Simulation summary

Compound  Functional  Remark  Barrier height ΦBn [eV]  Barrier height ΦBp [eV]
NiSb on Si(110)  r2SCAN with HSE06 band edges  this method failed its lab check  0.54  0.58
MnNi3 on SiGe(001)  r2SCAN with HSE06 band edges  this method failed its lab check  0.72  0.31
CoS2(100) [Pa-3] on Cs2S3(010) [Cmc2_1]  r2SCAN+rVV10 with HSE06 band edges  this method failed a lab check: a barrier's change between two metals on one substrate  1.68  0.73
FeAl6(111) [Cmcm] on SiO2(001) [P4_12_12]  r2SCAN+rVV10 with HSE06 band edges  this method failed a lab check: a barrier's change between two metals on one substrate  2.64  4.92